Computed values

| compound | case | functional | remark | molecular adsorption energy, E(surface + molecule) − E(surface) − E(molecule) [eV] |
|---|---|---|---|---|
| bare C54-TiSi2(001) | tetrakis(dimethylamido)hafnium adsorbed on a full inhibitor layer of (dimethylamino)trimethylsilane (bound by SiMe3(NMe2) → SiC3H9* + C2H6N*; 1.3 per nm²), 1.57 nm² cell | rev-vdW-DF2//r²SCAN+rVV10 | not checked against measurements; the slab has a lower form | -0.63 |